formula; case; functional; remark; result
HF2⁻-induced Si–C bond scission in Si(OH)3–CH3 (low-k OSG cluster model) in aqueous solution; 1 extra explicit H2O, 1 M etchant, associative mechanism; ωB97M-V/SMD//B3LYP-D4; "this method missed its lab check; B3LYP-D4 and ωB97M-V disagree, so the saddle may be misplaced; with so few waters the barrier may be far off"; "Δ‡G at 25 °C (greatest increase from the reactants or any preceding local minimum) 147.5 kJ mol⁻¹; log10 of the pseudo-first-order Eyring rate constant per bond in s⁻¹ at 25 °C and 1 mol/L etchant -13.0; log k2 (Eyring, per bond, k2 in M⁻¹ s⁻¹, 25 °C, infinite dilution) -13.0"
the product complex of the gas-phase ligand exchange TaH(CH3)3Cl + AlH3 → TaH2(CH3)3 + AlH2Cl; singlet; ωB97X-D3(BJ); -; "Ta–Cl distance (bond broken in the reaction) 4.19 Å; Ta-Cl Mayer bond order (bond broken by the reaction) 0.03; Al–H distance (bond broken in the reaction) 2.00 Å; Al-H Mayer bond order (bond broken by the reaction) 0.22; separation of the tantalum and hydrogen atoms between which the reaction forms a bond 1.79 Å; bond order (Mayer) of the Ta–H bond formed on going from reactants to products 0.74"
hexagonal La2O3(0001) hydroxylated to 10.0 OH groups/nm²; "O atom (in CH4AlO; bonded to H and Al, and to La of the surface; accepting 2 H bonds from O) of the adsorbed product of the step O-AlMe2* + H2O → O-AlMe(OH)* + CH4 (earlier: AlMe3 monomer binds at O-H and loses Me as CH4), coverage 0.83 × 10¹⁴ cm⁻²"; PBEsol ΔSCF on r²SCAN+rVV10 geometries; "its lab check passed, but had no case like this; one of several forms of this termination; the surface is metastable, as it has a lower form; the substrate's O line converged slowly; the product may have lower forms; a little less sure, as it converged slowly"; oxygen 1s core-electron binding energy shift (ΔCEBE) from the same level in the substrate 3.57 eV
fluorite CaF2; Pd-on-Ca substitution; r²SCAN; this charge state isn't settled; "distance between Pd and its nearest neighbor F in the +2 charge state 1.95 Å; distance of the Pd atom from the lattice site, charge +2 0.00 Å; distance between Pd and its nearest neighbor F in the 0 charge state 1.97 Å; distance of the Pd atom from the lattice site, charge 0 1.12 Å; distance between Pd and its nearest neighbor F in the -1 charge state 2.28 Å; distance of the Pd atom from the lattice site, charge -1 0.00 Å"